1. Pb₂SSe (space group P4/mmm), (110) surface, 12.0-Å-thick slab: LDA (remark: doubtful: it includes the strain energy of another functional's geometry) specific surface energy 0.35 J/m2
2. PtGa, (110) film, about 10 Å thick: LDA theoretical bandgap 0.00 eV